DFT results

Mo_i in ordered Sc0.125Al0.875N (Cm) (chemically ordered alloy) was studied in DD-RSH-CAM, where its distance from the Mo atom to its nearest neighbour, N (charge +5) equals 1.80 Å, its distance from the Mo atom to its nearest neighbour, N (charge +3) equals 2.11 Å, its distance from the Mo atom to its nearest neighbour, N (charge +2) equals 2.14 Å, its distance from the Mo atom to its nearest neighbour, N (charge +1) equals 2.26 Å and its distance from the Mo atom to its nearest neighbour, N (charge 0) equals 2.21 Å.
Mo_Ga in ordered Ga0.125Al0.875N (Cm) (chemically ordered alloy) was studied in DD-RSH-CAM, where its distance from the Mo atom to its nearest neighbour, N (charge 0) equals 2.05 Å, its displacement of the Mo atom from the lattice site (charge 0) equals 0.12 Å, its distance from the Mo atom to its nearest neighbour, N (charge -1) equals 2.09 Å, its displacement of the Mo atom from the lattice site (charge -1) equals 0.11 Å, its distance from the Mo atom to its nearest neighbour, N (charge -2) equals 2.17 Å and its displacement of the Mo atom from the lattice site (charge -2) equals 0.18 Å.